[r²SCAN] ZnCuPdNi in F-43m: C_abs/V of a small sphere in water (400–700 nm) = 19 μm²/μm³, C_abs/V of a small sphere in water (700–1350 nm) = 4.9 μm²/μm³